Calculated properties

the reaction CCHC(O)CCHC* → CCHC(C)O* + CHC* on Mo(110)
functional: harmonic transition-state theory on optB88-vdW//rev-vdW-DF2
remark: the same calculation in rev-vdW-DF2 missed its lab check on barriers
log10 of the forward rate constant in s⁻¹ (200 °C): 6.1
log10 of the forward rate constant in s⁻¹ (300 °C): 7.3
log10 of the forward rate constant in s⁻¹ (400 °C): 8.2
log10 of the backward rate constant in s⁻¹ (300 °C, per site at unit coverages): 2.0